First-principles data

| Formula | Space group | Theory | Result |
|---|---|---|---|
| CsRb3Hg3 | P63/m | DFT (r2SCAN) | magnetic moment 0.0 μ_B/atom |
| monoclinic PbGe2O5 | C2/c, #15 | DFT (r2SCAN) | m_e* 0.98 m0 |